monoclinic CuCd$_{2}$O$_{3}$ (C2/c, No. 15) / r²SCAN+U / enthalpy of formation -1.1 eV atom⁻¹
La2NiMnO6 (R32) / r²SCAN+U / enthalpy of formation -2.8 eV atom⁻¹
tetragonal Ti$_{2}$Mo (I4/mmm, No. 139) / r²SCAN / enthalpy of formation 0.0 eV atom⁻¹
monoclinic CoHfS$_{3}$ (P2$_{1}$/m, No. 11) / HSE06+D3 / enthalpy of formation -1.3 eV atom⁻¹
monoclinic RbCaVO$_{4}$ (P2$_{1}$/m, No. 11) / r²SCAN / enthalpy of formation -2.8 eV atom⁻¹
Al2HfSe5 (C2/m) / r²SCAN+rVV10 / enthalpy of formation -1.2 eV atom⁻¹
orthorhombic AuO (Pbam, No. 55) / r²SCAN+U / enthalpy of formation -0.1 eV atom⁻¹
triclinic GaSnTaS$_{5}$ (P$\bar{1}$, No. 2) / r²SCAN+rVV10 / enthalpy of formation -0.8 eV atom⁻¹
A15 W3Si (Pm-3n) / r²SCAN / enthalpy of formation -0.1 eV atom⁻¹
Sc3MoO6 (R-3) / r²SCAN+U / enthalpy of formation -3.4 eV atom⁻¹
tetragonal Sr$_{8}$CoBi$_{3}$N$_{3}$ (P4/mmm, No. 123) / r²SCAN+rVV10 / enthalpy of formation -1.0 eV atom⁻¹
Ca3Ru (C2/m) / r²SCAN / enthalpy of formation 0.0 eV atom⁻¹
trigonal Mn$_{2}$HfO$_{6}$ (P$\bar{3}$1m, No. 162) / r²SCAN+U / enthalpy of formation -2.5 eV atom⁻¹
triclinic Ga$_{2}$Ge$_{3}$Bi$_{5}$ (P1, No. 1) / r²SCAN+rVV10 / enthalpy of formation 0.1 eV atom⁻¹
Bi₂FeMoO₇ (Cc, No. 9) / r²SCAN+rVV10 / enthalpy of formation -1.7 eV atom⁻¹
triclinic MnGaVO$_{4}$(AsO$_{4}$) (P1, No. 1) / HSE06 / enthalpy of formation -1.8 eV atom⁻¹
cubic Ti$_{15}$Mn$_{8}$Co$_{8}$Ga (F$\bar{4}$3m, No. 216) / r²SCAN / enthalpy of formation -0.3 eV atom⁻¹
triclinic BiCuVO$_{6}$ (P1, No. 1) / r²SCAN+rVV10 / enthalpy of formation -1.6 eV atom⁻¹
Co3Se4 (P-31m) / r²SCAN / enthalpy of formation -0.3 eV atom⁻¹ [experiment: Co0.75Se (alloy, γ): formation enthalpy = -71.4 kJ/mol, or -0.423 eV/atom (873 K result recalculated to 298 K with estimated heat capacity, isopiestic vapour pressure)]
GaAl(AsO4)2 (P21/m) / HSE06 / enthalpy of formation -1.8 eV atom⁻¹
orthorhombic NiBSb$_{2}$ (Cmmm, No. 65) / r²SCAN+rVV10 / enthalpy of formation 0.1 eV atom⁻¹
orthorhombic Nb$_{3}$NiSi$_{2}$ (Pmc2$_{1}$, No. 26) / r²SCAN / enthalpy of formation -0.7 eV atom⁻¹
tetragonal Fe$_{4}$NiPt$_{2}$Ga (I4/mmm, No. 139) / r²SCAN / enthalpy of formation -0.3 eV atom⁻¹
orthorhombic BaPt$_{5}$In$_{2}$ (Pna2$_{1}$, No. 33) / r²SCAN / enthalpy of formation -0.6 eV atom⁻¹
monoclinic CrPoI (P2$_{1}$/m, No. 11) / r²SCAN+rVV10 / enthalpy of formation -0.4 eV atom⁻¹
trigonal Sc$_{3}$MgPtP$_{5}$ (P$\bar{3}$m1, No. 164) / r²SCAN+rVV10 / enthalpy of formation -1.3 eV atom⁻¹
tetragonal NaLaCr$_{2}$O$_{4}$ (P4/mmm, No. 123) / r²SCAN+U / enthalpy of formation -2.4 eV atom⁻¹
orthorhombic Be$_{3}$WN$_{4}$ (Pmc2$_{1}$, No. 26) / r²SCAN / enthalpy of formation -0.8 eV atom⁻¹
tetragonal FeO (P4$_{2}$/mmc, No. 131) / HSE06 / enthalpy of formation -1.5 eV atom⁻¹ [experiment: FeO (wüstite, Fm-3m): formation enthalpy = -272 kJ/mol (298.15 K, actual composition about Fe0.95O)]
monoclinic ZrNiCu$_{2}$ (Cm, No. 8) / PBEsol / enthalpy of formation -0.3 eV atom⁻¹
monoclinic FeScRuO$_{5}$ (P2$_{1}$/c, No. 14) / r²SCAN+U / enthalpy of formation -2.2 eV atom⁻¹
rhombohedral Mg$_{5}$VO$_{6}$ (R$\bar{3}$m, No. 166) / r²SCAN / enthalpy of formation -2.8 eV atom⁻¹